A surface Cu atom (bonded to 9 Cu, and to Al of the adsorbate; level with the adsorbate-free surface's top heavy atom; Cu-Cu 2.47 to 2.57 Å, Cu-adsorbate Al 2.83 Å) beside the adsorbed product of the step AlMe3 → AlMe2* + Me* on bare Cu(111) (coverage 1.14 per nm²) was studied in r2SCAN on r2SCAN+rVV10 geometries (remark: the product may have lower forms), where its Bader effective charge of copper in the ground state equals 0.00 e and its Bader charge on core-ionised Cu, counting the hole's positive charge equals 0.49 e.